{"compound": "Sc substituting for Al at the Σ5 (310)[001] symmetric tilt grain boundary in L12 Al3Sc", "system": "substituting for Al 2.5 Å from the boundary plane, one antisite atom per 1.06 nm²", "method": "r2SCAN meta-GGA", "remark": "not checked against measurements", "segregation energy from a substitutional site in bulk Al3Sc (negative if bound) [eV]": -0.70}